{"formula": "beta-Ga2O3", "sg": "C2/m", "case": "complex formed by Zr on the Ga site and N on the O site (Zr_Ga–N_O), charge 0, on the O site with 4 Ga at 1.87 to 2.07 Å and the Ga site with 6 O at 1.94 to 2.07 Å, atom: Ga with 5 O at 1.93 to 2.25 Å and 1 N at 1.95 Å, 2.0 Å from the defect", "xc": "HSE06 ΔSCF on r2SCAN geometries", "remark": "such values missed their lab check, which had only other elements", "Ga 2p core-level shift relative to the same site in the perfect crystal [eV]": -0.33, "Ga 2p XPS chemical shift vs. the mean of all gallium sites in the defect-free crystal [eV]": -0.37}
{"formula": "cubic BN", "case": "complex formed by a B vacancy and O on the N site (V_B–O_N), charge -1, spin 1/2, about Cs symmetry, nucleus: B with 4 N at 1.51 to 1.59 Å, 1.51 Å from the atom with the most spin", "xc": "r2SCAN on HSE06 geometries", "CQ(¹¹B) [MHz]": 0.52, "Voronoi atomic spin population ρ [electrons]": -0.009}
{"formula": "bilayer AlTe (GaSe-type, parallel) under interlayer sliding AbbA BccB → AbbA CaaC", "case": "stacking listed bottom to top, anions in uppercase", "xc": "rev-vdW-DF2", "remark": "not checked against measurements", "lattice constant a (taken from the isolated layer and kept fixed) [Å]": 4.087, "change in the potential step ΔV = V(vacuum above) − V(vacuum below) [mV]": 52.7, "switchable 2D sheet polarization (half the size of the change in dipole per area normal to the plane) [pC/m]": 0.233, "2D elastic tensor component C11 of one layer [N/m]": 59.9, "2D elastic tensor component C12 of one layer [N/m]": 14.0}
{"formula": "Ga3AlP4", "sg": "P-43m", "case": "Zn on Al's site, an ordered alloy", "xc": "DD-RSH-CAM + a hydrogenic model with r2SCAN's band mass", "remark": "this method missed its lab check", "charge-state transition level (0/−) referenced to the VBM [eV]": 0.08, "charge-state transition level (0/−) under the CBM [eV]": 2.30}
{"formula": "complex of two neighboring N_Se defects, one in each Se plane, in free-standing single-layer 2H-MoSe2", "xc": "dielectric-dependent range-separated hybrid r2SCAN", "ground-state charge for electron chemical potential at midgap [e]": 0.00, "most positive stable charge state [e]": 0.00, "minimum stable defect charge q_min [e]": -2}
{"formula": "adsorbed In 5-mer on O-modified W(110) (2×1 adlayer, θ = 1/2, threefold-coordinated sites)", "case": "no chemical reaction with the support", "xc": "PBEsol", "remark": "the same calculation in r2SCAN+rVV10 missed its lab check; a larger cell may hold a lower, longer shape; the flat form isn't level", "E(heaped or upright) − E(flat-lying) [eV]": 0.37}
{"formula": "monoclinic ZrO2", "case": "complex formed by Ge on the Zr site and Cl on the O site (Ge_Zr–Cl_O), net charge 0, electron spin 1/2, host O site with 3 bonds to Zr averaging 2.09 Å, symmetry close to C1", "xc": "HSE06", "remark": "this charge is never the stable one", "summed spin population Σρ(Cl) [electrons]": 0.09, "summed spin population Σρ(Ge) [electrons]": 0.44, "summed spin population Σρ(O) [electrons]": 0.39, "summed spin population Σρ(Zr) [electrons]": 0.08}
{"formula": "rearranged amorphous Al2O3 with OH, then modified by replacing OH with Cl (5.4 per nm²)", "case": "recoil ejection of AlCl2 from the surface, recoil: 23.68 eV to whole AlCl2, direction: outward normal, Al-O bonds to surface: 2, depth of group's Al below highest atom: 1.77 Å, cell: 1.11 nm², temperature: 0 K, one trajectory", "xc": "r2SCAN molecular dynamics", "remark": "a learned potential made the glass", "atomic-sphere magnetic moment of the AlCl2 group at t = 61.57 fs [Bohr magnetons]": 0.00, "atomic-sphere magnetic moment of the AlCl2 group at t = 72.07 fs [Bohr magnetons]": 0.19, "atomic-sphere magnetic moment of the AlCl2 group at t = 82.57 fs [Bohr magnetons]": 0.29, "atomic-sphere magnetic moment of the AlCl2 group at t = 94.57 fs [Bohr magnetons]": 0.34}